First-principles data

compound  symmetry  theory  density [g/cm³]  energy above competing phases [meV/atom]  cohesive energy [eV/atom]
Cs2WO4  No. 62  r²SCAN+rVV10  5.40  -115  5.45